DFT results

r2SCAN run on Σ3 (112)[1-10] symmetric tilt CSL boundary in CsCl-type RhAl with Al substituted by Zr, substituting on the most compressed Al site, one solute atom per 0.87 nm² (remark: not checked against measurements) finished: E_seg relative to a substitutional site in bulk RhAl (negative if bound) = -0.34 eV